First-principles data

| Crystal | Case | Functional | Remark | Result |
|---|---|---|---|---|
| pristine (110) face of RuAl | ordered monolayer of the sulfonic acid C8H18O3S (R-SO3H → RSO3* + ½ H2, R = octyl), Γ = 3.19 molecules nm⁻², 2/cell | rev-vdW-DF2 | r2SCAN+rVV10's magnetism here may be an artefact | number of gauche defects in the tails 0 per cell; average number of bonds between adsorbate and surface, N_b 3 per molecule; average length of the bonds between the molecule's oxygen and surface aluminum 1.98 Å; average length of the bonds between the molecule's oxygen and surface ruthenium 2.32 Å |
| bare tetragonal SrTiO3(001), SrO-ended | ordered monolayer of the alcohol C18H38O (R-OH → RO* + H*, R = octadecyl, H* on a surface anion), 3.3 molecules per nm², 1 per cell | rev-vdW-DF2 | - | number of gauche defects in the tails 0 per cell; average number of bonds between adsorbate and surface, N_b 2 per molecule; average length of the bonds between the molecule's oxygen and surface strontium 2.59 Å |